DFT results

DFT (r2SCAN) run on Ti2Al2C3O(01-13) slab (space group P-3m1) finished: electron work function = 4.65 eV
DFT (r2SCAN) run on Cd3NiCr8S16 (space group Cc) finished: volume per atom = 18.7 A^3/atom
diffusion Monte Carlo on cohesion (with LDA's fixed nodes) run on B4AsP3 (space group P-43m) finished: cohesive energy E_coh from diffusion quantum Monte Carlo = 5.05 eV/atom
r2SCAN+rVV10 run on ScS2 (space group C2/m) finished: volume per atom = 20.9 A^3/atom
PET-OMat, harmonic, on a structure that the potential relaxed and DFT didn't run on Sc2Re (space group Pm) finished: wavenumber of the lowest-lying q = 0 optical phonon computed with an ML potential (negative for an unstable mode) = 11 cm-1, highest zone-centre mode wavenumber from an ML force field neglecting LO/TO splitting = 269 cm-1, minimum phonon frequency over cell-doubling q-points with a machine-learned interatomic potential (negative values denote imaginary frequencies) = -25 cm-1, largest imaginary phonon frequency from a machine-learning potential (given as negative, 0 if none) = -25 cm-1, highest phonon frequency from a machine-learned interatomic potential = 269 cm-1
DFT (r2SCAN) run on FeCoRu2As8 (space group P2/m) finished: net magnetic moment μ = 0.00 μB per atom
DFT (r2SCAN) run on Ca4Ga5As (space group P3m1) finished: E_f = -0.77 eV/atom
DFT (r2SCAN) run on Sc5Co8Sn3 (space group Pm-3m) finished: volume per atom = 15.2 A^3/atom
G₀W₀@r2SCAN run on w-BN (space group P63mc) finished: calculated min. direct gap (G0W0, incl. SOC) = 10.97 eV, calculated minimum direct gap minus fundamental gap from G0W0 with spin-orbit coupling = 3.62 eV
DFT (r2SCAN) run on Rb2ScInF6 (space group Fm-3m) finished: net magnetic moment μ = 0.00 μB per atom
DFT (r2SCAN) run on Ni2TaSi (space group Pnma) finished: E_f = -0.53 eV/atom
DFT (r2SCAN) run on Tc2ZnSi3 (space group P4/nmm) finished: B_0 = 195 GPa
PBEsol+DMFT at 600 K with a fixed double counting run on CrRu4Ga2Al (space group R-3m) finished: magnetic-ion share of the DMFT DOS at the gap edge where that share is smaller (0 if gapless or if a wide band sets the gap) = 0.00 %
r2SCAN+rVV10 run on Au2RuSe3 (space group P63/mmc) finished: net magnetic moment μ = 0.00 μB per atom
DFT (r2SCAN) run on SrCaZrTe4 (space group P2/m) finished: net magnetic moment μ = 0.00 μB per atom
DFT (r2SCAN) run on ordered AlSb0.5As0.5 (space group I-42d) finished: net magnetic moment μ = 0.00 μB per atom